Simulation summary

Task: estimate the r2SCAN result for La₂SnGe [P2₁/m].
Answer: Fermi-level DOS including spin-orbit effects 0.72 per eV per atom

Task: estimate the r2SCAN+rVV10 result for SiOF2 [P21].
Answer: formation energy -3.3 eV atom⁻¹

Task: estimate the r2SCAN result for Yb2Ru3Ga10 [P4/mbm].
Answer: Fermi-level DOS projected onto Yb 5d orbitals (per eV per Yb atom) 0.35, Fermi-level DOS projected onto Yb 4f orbitals (per eV per Yb atom) 2.66, Fermi-level DOS projected onto Ru 4d orbitals (per eV per Ru atom) 0.71, Fermi-level DOS projected onto Ga 4s orbitals (per eV per Ga atom) 0.024 and Fermi-level DOS projected onto Ga 4p orbitals (per eV per Ga atom) 0.22

Q: What does r2SCAN give for KSiF5 [Imm2]?
A: The electron DOS effective mass is 0.63 m_0, the effective DOS Nc (T = 300 K) is 1.3e+19 cm⁻³, the CB1–CB2 separation is 3.65 eV, the hole effective mass is 17 m_0, the hole density-of-states effective mass is 14 m_0 and the valence-band effective DOS at 300 K is 1.3e+21 cm⁻³.

Task: estimate the r2SCAN result for the 193Ir nuclear gamma resonance (NGR) spectrum of Y₃Ir₂PdSn₃ [P6̄2m].
Answer: chemical isomer shift of Ir relative to iridium metal 0.64 mm/s

Task: estimate the r2SCAN result for Zr₂Nb₃Ga₄ [P2₁/c].
Answer: bulk modulus B0 150 GPa

Task: estimate the r2SCAN+rVV10 result for Y6WTe2 [P-62m].
Answer: ε″ (interband, 0.5 eV) 41, ε″ (interband, 0.75 eV) 45, ε″ (interband, 1 eV) 25, ε″ (interband, 1.25 eV) 23, ε″ (interband, 1.5 eV) 20 and ε″ (interband, 2 eV) 18

Q: What does r2SCAN give for Sc₅HfRu₆ [Immm]?
A: The absorption cross section per particle volume (C_abs/V) for a small sphere immersed in water, 400 to 700 nm is 13 μm²/μm³ and the absorption cross section per particle volume (C_abs/V) for a small sphere immersed in water, 700 to 1350 nm is 11 μm²/μm³.

Task: estimate the r2SCAN result for K₂PbP₂O₇ [P1̄].
Answer: per-atom electron population of the occupied P(3p) states 1.1, occupied P 3p band centre relative to the VBM -5.08 eV, per-atom electron population of the occupied O(2p) states 5.1 and occupied O 2p band centre relative to the VBM -2.74 eV

Q: What does r2SCAN+rVV10 give for K₂MgCl₄ [I4/mmm]?
A: The principal EFG component Vzz at the K site is -0.75 ×10²¹ V/m², the (Vxx − Vyy)/Vzz at the K site is 0.00, the modulus of the potassium nuclear quadrupole coupling e²Qq/h is 1.10 MHz, the highest K NQR frequency is 0.550 MHz, the principal EFG component Vzz at the Mg site is -0.34 ×10²¹ V/m² and the (Vxx − Vyy)/Vzz at the Mg site is 0.00.

Task: estimate the r2SCAN result for Ag₄Au₅ [I4/mmm] (remark: metallic, and in good metals electrons carry most of the heat).
Answer: Pugh's ratio B/G 5.13, longitudinal sound velocity vL 3.31 km s⁻¹, transverse sound velocity 1.30 km s⁻¹, mean sound velocity vm 1.47 km s⁻¹, Debye characteristic temperature 170 K and κph,min 0.49 W/(m K)

Task: estimate the HSE06 result for AgPtIrO₆ [P3̄1c].
Answer: theoretical Eg 0.0 eV

Task: estimate the r2SCAN result for La2Zn2Si [C2/m].
Answer: second-order elastic constant C44 42.7 GPa, second-order elastic constant C55 25.0 GPa, second-order elastic constant C66 34.5 GPa, second-order elastic constant C15 -10.1 GPa, second-order elastic constant C25 -9.9 GPa and second-order elastic constant C35 -17.1 GPa

Task: estimate the r2SCAN+rVV10 result for AcMgGeCl [R3̄m].
Answer: theoretical Eg 1.2 eV

Q: What does r2SCAN give for Ni₄Cu₂Si₇ [C2/m]?
A: The formation energy is -0.3 eV atom⁻¹.

Q: What does r2SCAN give for IrZn₇ [Fm3̄m]?
A: The Ir–Zn nearest-neighbor distance is 2.69 angstrom and the closest Zn–Zn contact distance is 2.69 angstrom.

Task: estimate the r2SCAN result for AgScZrS4 [Imma].
Answer: second-order elastic constant C11 124 GPa, second-order elastic constant C12 47.0 GPa, second-order elastic constant C13 62.3 GPa, second-order elastic constant C22 107 GPa, second-order elastic constant C23 65.0 GPa and second-order elastic constant C33 96.8 GPa

Task: estimate the r2SCAN shifted to the HSE06 gap result for Ba₂CuTi₂F₁₄ [C2/c].
Answer: zero-frequency electronic refractive index 1.53, ε∞ 2.34, refractive index n (λ = 589 nm) 1.54, zero-frequency electronic birefringence Δn(0) 0.014, optical birefringence at 589 nm 0.014 and V-number 70

Task: estimate the r2SCAN result for Sc4RhZn [F-43m].
Answer: unscreened plasma frequency 1.13 eV, root-mean-square Fermi velocity 1.02 ×10⁵ m/s and ρλ 43.0 ×10⁻¹⁶ Ω m²

Q: What does r2SCAN give for Ba₆Ga₅N [R3̄c]?
A: The principal EFG component Vzz at the Ba site is -8.68 ×10²¹ V/m², the (Vxx − Vyy)/Vzz at the Ba site is 0.56, the modulus of the barium nuclear quadrupole coupling e²Qq/h is 49.6 MHz, the highest Ba NQR frequency is 26.0 MHz, the principal EFG component Vzz at the N site is 1.04 ×10²¹ V/m² and the (Vxx − Vyy)/Vzz at the N site is 0.00.

Q: What does r2SCAN give for Ba₂Pd₆AlAs [R3̄m]?
A: The bulk modulus B0 is 86 GPa.

Task: estimate the r2SCAN+rVV10 result for U₂ZrS₆ [C2/m].
Answer: saturation magnetization 0.20 T

Task: estimate the r2SCAN+rVV10 result for La₈As₃Te₄Se [R3̄m].
Answer: bare Drude plasma energy 3.00 eV, smallest principal value of unscreened ħω_p 2.55 eV, lowest plasmon energy ħω_pl 1.53 eV, transparency window width above the plasmon energy 0.00 eV, absorptance averaged over the solar spectrum in the opaque limit 61 % and T_vis of a 10 nm film 67 %

Task: estimate the r2SCAN result for GdMgPd [P6̄2m].
Answer: real part of the relative permittivity at 633 nm -9.4 and ε2 at 633 nm 15